Simulation summary

At the HISS level, a Zn vacancy near the interface of amorphous Al2O3 on amorphous InGaZn4O7 (2.4 Å into the amorphous InGaZn4O7 from interface 1) (remark: one site in one model; includes a wider rearrangement of the stack; the same calculation in HSE06 missed its lab check) shows a (0/-2) charge transition level above the VBM of amorphous InGaZn4O7 of 1.05 eV.